Calculated properties

| compound | space group | case | functional | result |
|---|---|---|---|---|
| ordered Fe2Ga0.5Al2.5 | P4/mmm | (110) surface plane, film thickness 6.2 Å | GGA-PBEsol | average nearest-neighbour interatomic distance 2.456 Å; geometric slab thickness excluding atomic radii 5.016 Å; minimum interatomic distance 2.382 Å |
| Ta3B2 | P4/mbm | (101) surface, 5.8 Å film | r²SCAN | average nearest-neighbour interatomic distance 2.157 Å; geometric slab thickness excluding atomic radii 4.989 Å; minimum interatomic distance 1.804 Å |
| Sr4Sb2O | I4mm | (100) surface plane, film thickness 4.9 Å | r²SCAN | average nearest-neighbour interatomic distance 2.767 Å; geometric slab thickness excluding atomic radii 4.595 Å; minimum interatomic distance 2.385 Å |
| AgSnMnTe3 | - | (001) film, about 9 Å thick (on the ordered crystal's own axes), with Se for the outermost Te | GGA-PBEsol | average nearest-neighbour interatomic distance 2.729 Å; out-of-plane distance between the outermost atoms 7.104 Å; d_NN between a substituted site and the rest of the film 2.614 Å |
| VPdTe4 | Cm | atomically thin sheet, layer count 1 | rVV10 | average nearest-neighbour interatomic distance 2.689 Å; out-of-plane distance between the outermost atoms 3.819 Å; unit-cell parameter a 3.826 Å; unit cell dimension b 6.354 Å |
| Mg2La3In4 | C2/m | (010) surface plane, film thickness 9.9 Å | r²SCAN | average nearest-neighbour interatomic distance 3.037 Å; geometric slab thickness excluding atomic radii 7.907 Å; minimum interatomic distance 2.806 Å |
| WRh3Al2 | - | (101) film, about 11 Å thick ({301} on the underlying tetragonal axes), with Co for the outermost Al | GGA-PBEsol | average nearest-neighbour interatomic distance 2.525 Å; out-of-plane distance between the outermost atoms 10.19 Å; d_NN between a substituted site and the rest of the film 2.494 Å |
| HfPd2Au6 | - | (100) surface slab, ca. 12 Å thick, in the ordered crystal's own setting, outermost Au sites occupied by Ag | GGA-PBEsol | average nearest-neighbour interatomic distance 2.806 Å; out-of-plane distance between the outermost atoms 10.73 Å; d_NN between a substituted site and the rest of the film 2.775 Å |